{"formula": "Mn4Pd8MgInBi2", "sg": "C2/m", "xc": "GGA-PBEsol", "crystallographic density Dx [g/cm³]": 10.40, "mean NN distance [Å]": 2.679, "a [Å]": 15.14, "cell parameter along the b axis [Å]": 4.479, "length of lattice vector c [Å]": 7.782, "β (conventional cell) [deg]": 99.74}
{"formula": "ordered ZrPtTe0.5SSe2.5", "sg": "Pm", "xc": "MACE-MPA-0 (machine-learned potential)", "remark": "doubtful: it includes the strain energy of another functional's geometry", "Zr2Pt2S3Se5–Zr2Pt2Te3Se5 mixing energy (Pm endmembers as reference) [meV/atom]": 74.11}
{"formula": "intermetallic Mg2YAu", "sg": "F-43m", "case": "neutral Y on the Mg site (next to 4 Mg and 4 Y), calculated in a cell of 32 atoms", "xc": "GGA-PBEsol", "DOS within ~0.4 eV of EF [states/eV per atom]": 0.436}
{"formula": "CuAg3Hf2P4 (copper silver hafnium phosphide)", "sg": "Cm", "xc": "r²SCAN", "average distance from Cu to its 4 nearest neighbors [Å]": 2.414, "average distance from Ag to its 4 nearest neighbors [Å]": 2.611}
{"formula": "Ir2Zn2B (iridium zinc boride)", "sg": "P4/mbm", "xc": "r²SCAN", "DOS within ~0.4 eV of EF [states/eV per atom]": 0.311}
{"formula": "intermetallic Ni2Sn", "sg": "P6_3/mmc", "case": "(10-10) face, 11.0 Å slab", "xc": "GGA-PBEsol", "surface energy [J m-2]": 1.68}
{"formula": "Al7P2As5", "sg": "I-4m2", "case": "neutral vacant Al site (site 1 of 4), calculated in a cell of 70 atoms", "xc": "HISS", "theoretical highest occupied to lowest unoccupied eigenvalue gap [eV]": 1.031, "net spin magnetisation per cell [μ_B]": 3, "highest spin moment of any atom [μ_B]": 0.341}
{"formula": "CsMnInCl6 (cesium manganese indium chloride)", "sg": "P312", "case": "(11-20) face, 6.5 Å slab", "xc": "optB88-vdW", "remark": "doubtful: it includes the strain energy of another functional's geometry", "surface energy [J m-2]": 0.25}